Calculations on CuHg2AlTe4 [Pmn21] with r2SCAN+rVV10 yield a ΔEf of -0.3 eV per atom.
With r2SCAN+rVV10, we obtain for CsGaS₂-mC16 a ΔEf of -1.3 eV per atom.
With r2SCAN0, we obtain for Zr₁₅SnO₃₂ [P1, triclinic] a ΔEf of -3.7 eV per atom.
Calculations on Ga₂TeS₂ [I4₁md, tetragonal] with HSE06 yield a ΔEf of -0.7 eV per atom.